{"formula": "OH-terminated amorphous HfO₂ (6.7 OH nm⁻²)", "case": "reaction O-[C4H12NSi]* + HfCpCl3 → O-Hf(C5H5)Cl2* + [C4H12NSi]Cl (HfCpCl3 = trichloro(cyclopentadienyl)hafnium) at a full inhibitor layer of bis(dimethylamino)dimethylsilane (bound by SiMe2(NMe2)2 + H* → SiC4H12N* + C2H7N; 1.7 per nm²), less one molecule per cell,, 1.19 nm² periodic slab, gas held at 10 Pa", "xc": "transition-state theory on r2SCAN+rVV10", "remark": "not checked against measurements; one patch of a glass that a learned potential made; with estimated vibrations", "log10 of the pre-exponential factor for the reaction from the adsorbed state in s⁻¹ at 250 °C": 13.1, "log10 of the first-order rate constant for reaction of the adsorbed species, in s⁻¹, at 250 °C": -10.5}
{"formula": "an adlayer of Al(CH3) on Ru(10-15)", "case": "1.35 nm² cell", "xc": "RPBE//rev-vdW-DF2", "remark": "not checked against measurements; at best metastable in rev-vdW-DF2", "mean reaction energy per adsorbate for forming the adlayer from Al(s), CH₄(g) and H₂(g), at 7.4 nm⁻² [eV]": -0.74, "mean reaction energy per adsorbate for forming the adlayer from Al(s), CH₄(g) and H₂(g), at 10.3 nm⁻² [eV]": -0.38}
{"formula": "Si(CH₃)₃(N(CH₃)₂) adsorbate on Mo(110)", "xc": "optB88-vdW//rev-vdW-DF2", "remark": "the same calculation in rev-vdW-DF2 missed its lab check", "ΔE_ads (negative for stable adsorption) [eV]": -1.18, "E_f (vs. CH₄(g), NH₃(g), SiH₄(g), H₂(g)) [eV]": 0.97}
{"formula": "bare a-Al₂O₃ surface", "case": "surface Al atom (bonded to 4 O; 2.4 Å below the adsorbate-free surface's top heavy atom) beside reacted SiCl4 (split into Cl2Si (on O) and 2 × Cl (on Al)), adsorbed at an areal density of 0.90/nm²", "xc": "r2SCAN ΔSCF on r2SCAN+rVV10 geometries", "remark": "its lab check passed, but had no case like this; one small patch, and a learned potential made the glass; other products may be lower", "EB(Al 2p3/2) − EB(substrate Al 2p3/2) [eV]": 0.62, "Al 2p3/2 CLS in the initial-state approximation, relative to the substrate peak [eV]": 0.55, "Al 2p3/2 final-state shift vs. the substrate line [eV]": 0.07}
{"formula": "B-doped Si₃Ge (P-4m2, 0.694% of Si sites substituted, 2.5×10²⁰ cm⁻³)", "case": "ordered alloy, periodic array of neutral dopants, site beside 4 Si, at the undoped r2SCAN lattice, site symmetry -42m, no spin-orbit coupling", "xc": "LAK on r2SCAN geometries", "remark": "not checked against measurements; another form is close in energy, and other methods may prefer it", "no. of itinerant holes per dopant atom": 1}
{"formula": "gaseous ZrCp2(NH2)2", "xc": "PBE0-D3(BJ)", "shortest center-to-ligand Zr-C distance [angstrom]": 2.525, "max. Zr-C bond length (central atom to ligand) [angstrom]": 2.554, "Zr-N bond distance, center to ligand [angstrom]": 2.080, "intrinsic atomic orbital partial charge on the central zirconium [e]": 1.34, "Bader charge of the central Zr atom [e]": 2.26}
{"formula": "amorphous mixed oxide of indium, gallium and zinc in the atomic proportions 2:1:2", "case": "O atom (bonded to 1 In, 1 Ga and 1 Zn; 2.64 Å from the defect) at an O vacancy holding one H (charge -1; as H on metal; the missing O was bonded to 2 Ga and 1 Zn; nearest metals Zn at 1.7 Å, Ga at 1.8 Å, Ga at 2.6 Å, Zn at 2.9 Å and In at 3.2 Å)", "xc": "r2SCAN", "remark": "such values missed their lab check; a learned potential made the glass; it may ionize in a larger cell; metals trap two of the electrons, and in HSE06 such forms are almost never as stable as charge +1; includes a lasting rearrangement of the glass", "oxygen-17 quadrupolar coupling C_Q [MHz]": 4.92, "EFG asymmetry parameter η": 0.48}
{"formula": "otherwise H-terminated Si(110)", "case": "reaction PH2C(CH3)3(g) → PHC(CH3)3* + H* (dissociative adsorption) at two bonded surface atoms (bare Si and bare Si), A = 1.25 nm² per surface cell", "xc": "transition-state theory on r2SCAN+rVV10", "remark": "this method missed its lab check on barriers", "log10 of the rate coefficient in s⁻¹ for crossing the barrier out of the adsorbed state at 400 °C": 8.4, "log10 of the rate coefficient in s⁻¹ for crossing the barrier out of the adsorbed state at 600 °C": 9.5, "log10 of the rate coefficient in s⁻¹ for crossing the barrier out of the adsorbed state at 800 °C": 10.2, "log10 of the rate coefficient in s⁻¹ for crossing the barrier out of the adsorbed state at 1000 °C": 10.7}
{"formula": "AlClF(ads) → AlF(ads) + Cl(ads) on NiAl(110) with mixed Al/Ni termination", "xc": "harmonic transition-state theory on rev-vdW-DF2", "remark": "this method missed its lab check on barriers; the saddle has no imaginary mode on a rigid slab", "log10 of the forward rate constant in s⁻¹ at 200 °C": 6.4, "log10 of the forward rate constant in s⁻¹ at 300 °C": 7.5, "log10 of the forward rate constant in s⁻¹ at 400 °C": 8.3, "log10 kb (s⁻¹ per site, unit coverages) at 300 °C": 12.0}
{"formula": "free pair of neutral silicon and silver atoms", "case": "unrestricted formalism, lowest electronic state obtained", "xc": "scalar-relativistic r2SCAN", "mean-square total spin ⟨S²⟩ at a distance of 0.2 Å": 0.75, "mean-square total spin ⟨S²⟩ at a distance of 0.25 Å": 0.75, "mean-square total spin ⟨S²⟩ at a distance of 0.3 Å": 0.75, "mean-square total spin ⟨S²⟩ at a distance of 0.35 Å": 0.76, "mean-square total spin ⟨S²⟩ at a distance of 0.4 Å": 0.76, "mean-square total spin ⟨S²⟩ at a distance of 0.45 Å": 0.76}
{"formula": "C2* → 2 C* on the Co/Si-terminated CoSi₂(110) surface", "xc": "RPBE//rev-vdW-DF2", "remark": "the surface itself rearranges", "Ea from the adsorbed reactant [eV]": 1.69}
{"formula": "α-cristobalite SiO2(101) with 4.9 single silanols per nm²", "case": "N atom (in C2H9N2Si; bonded to 2 H and N; accepting an H bond from O, donating an H bond to O) of the adsorbed product of the step O-SiMe2(NMe2)* + N2H4 → O-SiMe2(NHNH2)* + HNMe2 (earlier: SiMe2(NMe2)2 binds at O-H and loses NMe2 as HNMe2), coverage 0.61 per nm²", "xc": "r2SCAN+rVV10", "remark": "the product may have lower forms", "shortest N-H bond distance [angstrom]": 1.01, "longest N–H bond length [angstrom]": 1.02, "interatomic distance between bonded N atoms [angstrom]": 1.43, "hydrogen-bond distance to the H of the donor O–H group [angstrom]": 1.72, "donated H-bond length (H···O) [angstrom]": 2.19, "z − z(top heavy atom of the adsorbate-free surface) [angstrom]": 1.3}
{"formula": "lutetium-doped tetragonal Hf₀.₅Zr₀.₅O₂ (space group P42/nmc) with Lu on 6.25% of its cation sites and compensating vacancies on 1.56% of its O sites", "case": "fully relaxed, single Hf₁₅Zr₁₅Lu₂O₆₃ SQS", "xc": "r2SCAN", "remark": "the same calculation in r2SCAN+rVV10 missed its lab check", "energy above the polar orthorhombic phase (Pca2_1) [meV per formula unit]": 29.8}
{"formula": "Ce-doped polar orthorhombic ZrO₂ (Pca2₁) with Ce on 6.25% of cation sites", "case": "ε = -3% (biaxial), (111) film, Zr₃₀Ce₂O₆₄ SQS supercell, uniform P reversal along the tetragonal-mediated path", "xc": "r2SCAN+rVV10", "remark": "not checked against measurements", "ΔEsw (switching barrier) [meV per formula unit]": 26.8, "energy offset of the reversed-polarization state from the starting state, without dopant migration [meV per formula unit]": 9.9, "half the switched polarization along c [μC cm⁻²]": 56.8, "spontaneous polarization Ps perpendicular to the film plane [μC cm⁻²]": 34.3}
{"formula": "MoSi₂", "sg": "I4/mmm", "case": "sodium on the molybdenum site, chemical potentials bounded by the elemental phases or spontaneous vacancy formation, competing compounds not considered", "xc": "optB86b-vdW on r2SCAN geometries", "remark": "not checked against measurements; may not be converged with the cell's size", "Na impurity formation energy in the Mo-rich limit, referenced to bulk Na [eV]": 4.50, "Na impurity formation energy in the Si-rich limit, referenced to bulk Na [eV]": 3.12}
{"formula": "aqueous reaction Si(OH)3(N(CH3)2) + H3PO4 → CH3(NHCH3) + Si(OH)3(OP(O)(OH)2)", "case": "non-ionized species at 1 mol·L⁻¹ in pure water, solvent not modeled explicitly", "xc": "ωB97M-V/C-PCM//B3LYP-D4", "remark": "checked against only a few measurements", "Gibbs free energy of reaction at 25 °C [kJ mol⁻¹]": -51.4}
{"formula": "polar orthorhombic (Pca21) HfO2 with Ca on 3.12% of the cation sites and compensating vacancies on 1.56% of the O sites", "case": "clamped to the polar phase's (001) plane at 0% biaxial strain, in its own lowest orientation, one quasi-random Hf31CaO63 cell", "xc": "r2SCAN", "remark": "not checked against measurements", "pseudocubic lattice parameter, shortest axis [angstrom]": 5.034, "bpc (apc ≤ bpc ≤ cpc) [angstrom]": 5.078, "longest pseudocubic lattice parameter [angstrom]": 5.251}
{"formula": "gas-phase dissociative electron attachment e⁻ + ZrCl3(StBu) → ZrCl2(StBu)⁻ (rearranged) + Cl", "xc": "PBE0-D3(BJ)//ωB97X-D3(BJ)", "remark": "not checked against measurements; a ground state's spin is unsure", "thermochemical onset at 0 K [eV]": 3.55}
{"formula": "W self-diffusion along the Σ13 (431)[-111] symmetric tilt grain boundary in bcc W", "xc": "r2SCAN", "remark": "this method missed its lab check", "Q along [1̄11] (formation + migration) [eV]": 3.31, "Q along [25̄7] (formation + migration) [eV]": 3.31, "activation energy difference relative to bulk diffusion, along the easiest direction [eV]": -2.18}
{"formula": "gaseous TiO(OH)⁻", "case": "triplet, anion of: hydroxooxotitanium", "xc": "ωB97M-V//ωB97X-D3(BJ)", "remark": "the singlet is spin-contaminated, so the true gap may differ much; a ground state's spin is unsure", "E(singlet) − E(triplet) [eV]": 0.00}
{"formula": "C11b MoSi2(110) / one sheet of h-BN / C11b MoSi2(110) junction", "case": "listed from the bottom up, matched at 1:3:1 surface cells, strained by up to 2.2%, close-packed rows parallel, taking the sheet's zigzag rows", "xc": "r2SCAN+rVV10", "remark": "the same calculation in r2SCAN missed its lab check; an idealized interface", "work of adhesion (between the h-BN and the upper MoSi2) [J/m²]": 0.80}
{"formula": "one Rh atom on free-standing monolayer 1H-WS2 with two neighbouring empty S columns", "xc": "RPBE on r2SCAN+rVV10 geometries", "remark": "the same calculation in r2SCAN+rVV10 missed its lab check", "−ΔE_ads at the most stable site, relative to the free atom [eV]": 4.07, "saddle-point energy for permeation relative to the free atom [eV]": -1.56, "energy relative to an adatom on the pristine sheet at its deepest site [eV]": -2.03, "ETS for penetration vs. adatom on the pristine sheet [eV]": 0.49}
{"formula": "Te(iPr)2 adsorbed on bare Cu(111)", "case": "coverage 0.67 per nm², intact", "xc": "r2SCAN+rVV10", "shortest Te(adsorbate)-Cu(surface) bond length [angstrom]": 2.55, "largest Te-C bond length change upon adsorption [angstrom]": 0.059, "largest change in C-C bond length on adsorption [angstrom]": -0.011}
{"formula": "amorphous mixed oxide of indium, gallium and zinc in the atomic proportions 3:1:2", "case": "H atom (neighbours Zn at 1.74 Å (which has 4 O), In at 1.87 Å (5 O), In at 2.37 Å (5 O); nearest O at 2.60 and 2.63 Å) at an O vacancy holding one H (charge 0; as H on metal; the missing O was bonded to 2 In, 1 Ga and 1 Zn; nearest metals Zn at 1.9 Å, Ga at 2.0 Å, In at 2.1 Å, In at 2.2 Å and Ga at 3.7 Å)", "xc": "LAK on r2SCAN geometries", "remark": "not checked against measurements; a learned potential made the glass; it may ionize in a larger cell; this form is never the stable one in HSE06", "¹H isotropic hyperfine coupling constant [MHz]": 56.1, "A_min(¹H) (hyperfine principal value of smallest magnitude) [MHz]": 49.7, "principal hyperfine parameter Aii of ¹H (second largest in magnitude) [MHz]": 51.5, "largest-magnitude principal value of the ¹H hyperfine tensor [MHz]": 67.0}
{"formula": "CoNb₄P", "sg": "P4/mcc", "case": "DFT-r2SCAN optimised crystal structure", "xc": "PBEsol", "(ρ₀λ)_a, constant mean free path [×10⁻¹⁶ Ω m²]": 18.3, "ρλ along the c axis at constant λ [×10⁻¹⁶ Ω m²]": 14.7, "ρ×λ figure of merit (constant mean free path, from the isotropic average of the conductivity tensor) [×10⁻¹⁶ Ω m²]": 16.9}
{"formula": "Pd₂CaSi₂", "sg": "I4/mmm", "case": "DFT-r2SCAN optimised crystal structure", "xc": "PBEsol + Boltzmann transport with a constant relaxation time", "remark": "the same calculation in r2SCAN missed its lab check on Hall coefficients for a constant mean free path; a component's sign depends on the scattering that is assumed", "295 K ordinary Hall coeff. (low field, B along a, − for electrons, + for holes) [×10⁻¹⁰ m³/C]": 1.14, "ordinary Hall coefficient R0 in the low-field limit (T = 295 K, H ∥ c, negative for electrons) [×10⁻¹⁰ m³/C]": -0.181, "orientation-averaged normal Hall coefficient at 295 K (low field, negative for n-type conduction) [×10⁻¹⁰ m³/C]": 0.696}
{"formula": "3rd TS for Si-Ge cleavage with OH⁻(aq) as the etching species and the SiH₂(OH)-GeH₃ cluster standing in for SiGe", "case": "3 further explicit waters, etchant at 1 mol/L, associative path; at this point: H transfer", "xc": "B3LYP-D4/C-PCM", "Si(central)–Ge(leaving) bond length [angstrom]": 4.014, "modulus of the imaginary frequency ωi [cm^-1]": 1389}
{"formula": "ZnGaInO₄", "sg": "P2/m", "case": "zinc-site vacancy, ordered cations, spin moment of 0 μB in the 0 charge state and 1 μB in the -1 charge state, with the 0 state in a metastable geometry", "xc": "DD-r2SCAN", "remark": "one charge is never the lowest (negative U); may be a broken-symmetry spin state; such values missed their lab check", "Franck–Condon energy EFC in final charge state 0, from the ground-state geometry of initial charge state -1 [eV]": 1.00, "Huang–Rhys factor on the q = 0 potential energy surface, starting from the q = -1 structure": 32, "effective phonon frequency ħΩ for charge state 0 in the 0/-1 configuration coordinate diagram [meV]": 26, "Franck–Condon energy EFC in final charge state -1, from the ground-state geometry of initial charge state 0 [eV]": 1.26, "Huang–Rhys factor on the q = -1 potential energy surface, starting from the q = 0 structure": 37, "effective phonon frequency ħΩ for charge state -1 in the 0/-1 configuration coordinate diagram [meV]": 30}
{"formula": "ZnTe", "case": "sodium on the zinc site, chemical potentials referenced to the elemental phases", "xc": "rev-vdW-DF2 with HSE06 band edges", "remark": "not checked against measurements", "defect formation energy at mid-gap [eV]": 0.07, "most stable charge state with the Fermi level at midgap [e]": -1}
{"formula": "OH-terminated amorphous TiO₂ (4.1 OH nm⁻²)", "case": "bis(ethylcyclopentadienyl)ruthenium adsorbed on a full inhibitor layer of ethanol (bound by EtOH + OH* → C2H5O* + H2O; 4.1 per nm²), less one molecule per cell,, 1.46 nm² periodic slab, gas held at 10 Pa", "xc": "transition-state theory on HSE06-D3(BJ)//r2SCAN+rVV10", "remark": "not checked against measurements; one patch of a glass that a learned potential made; with estimated vibrations", "base-10 logarithm of the equilibrium fractional coverage of the intact adsorbate at 250 °C, without reactions": -6.1}
{"formula": "H₂ on pristine cubic (bixbyite) Y₂O₃(111)", "case": "non-dissociative adsorption, θ = 0.52 nm⁻²", "xc": "HSE06-D3//r2SCAN+rVV10", "binding energy to the surface (negative if bound) [eV]": -0.19}
{"formula": "L1₂-ordered AgPt₃", "case": "single-crystalline, (111) top surface, I ∥ [101̄], specularity parameter p = 0 at all surfaces", "xc": "r2SCAN + a Boltzmann size-effect model", "remark": "not checked against measurements; its bulk resistivity comes from a calculation that missed its lab check", "resistivity at 295 K for a film thickness of 5 nm [uOhm cm]": 14.1, "resistivity at 295 K for a film thickness of 10 nm [uOhm cm]": 11.9, "resistivity at 295 K for a film thickness of 20 nm [uOhm cm]": 10.6}